Si4O5N2 glass, reaction Si-N + HCl → Si-Cl + H-N of one molecule with one Si-N bond, one reaction site chosen for its low-lying saddle point, scissile bond 1.75 Å, target Si with a first shell of 2 O and 2 N, leaving N shared by 3 Si at 115° and 129° to the scissile bond
functional: PBE0-D3(BJ) on r2SCAN+rVV10 geometries
remark: a learned potential made the glass
calculated gap of the cell at Γ (before the molecule comes): 6.73 eV
calculated gap of the cell at Γ (with the molecule beside it, before it reacts): 6.75 eV

amorphous SiOCN with 11% H (modelled as Si40O40N18C10H14), reaction Si-N + H2S → Si-SH + H-N of one molecule with one Si-N bond, at one 1.74 Å bond picked for a low transition state, with the attacked Si bonded to 1 O, 1 N and 2 C, and the leaving N to 1 H and 2 Si at angles of 113° and 121° to the bond
functional: PBE0-D3(BJ) on r2SCAN+rVV10 geometries
remark: the glass is a bond-switching model
calculated gap of the cell at Γ (before the molecule comes): 6.67 eV
calculated gap of the cell at Γ (with the molecule beside it, before it reacts): 6.51 eV